Simulation summary

When MoOI₃(ads) → MoOI₂(ads) + I(ads) on Mo(110) at a Si precoverage of 14.3 nm⁻² (supercell area of 1.12 nm²) is calculated with rev-vdW-DF2 (remark: this method missed its lab check on clean surfaces' barriers; the surface itself rearranges), the reverse activation barrier from the separately adsorbed products is 0.54 eV.
We ran RPBE//rev-vdW-DF2 on the reaction Al(Me-amd)* → Al* + Me-amd* on Al-terminated θ-CuAl2(001) precovered with 8.2 N per nm² (1.46 nm² cell, Me-amd: N,N'-dimethylacetamidinate) (remark: the surface itself rearranges; the layer rearranges into a higher form than its reference, and a lower one may exist; an adsorbed atom has sunk below the surface; the saddle has no imaginary mode on a rigid slab; the search may have missed a lower arrangement of the layer; may include a further rebuilding of the surface; the barrier may be too low, as DFT didn't follow the whole path; DFT didn't follow the whole path) and found that its reverse activation barrier from the separately adsorbed products is 1.26 eV.
When SiCl₂(ads) → SiCl(ads) + Cl(ads) on TiSi₂(111) (C54 phase, Si termination, Si precoverage 17.6 nm⁻²) (supercell area of 1.36 nm²) is calculated with RPBE//rev-vdW-DF2 (remark: the surface itself rearranges; the layer rearranges into a lower form than its reference; an adsorbed state may be short-lived; the layer has a lower arrangement that the search missed; the search may have missed a lower arrangement of the layer), the reverse activation barrier from the separately adsorbed products is 0.79 eV.
When MoF₆* → MoF₅* + F* on Si-terminated tetragonal MoSi₂(112) with 9.7 F/nm² preadsorbed (supercell area of 1.24 nm²) is calculated with rev-vdW-DF2 (remark: this method missed its lab check on clean surfaces' barriers; the surface itself rearranges; the layer rearranges into a higher form than its reference, and a lower one may exist; an adsorbed state may be short-lived; it may split as it lands; the barrier may be too high, as the path starts above the reactants' lowest state; may include a further rebuilding of the surface), the reverse activation barrier from the separately adsorbed products is 0.22 eV.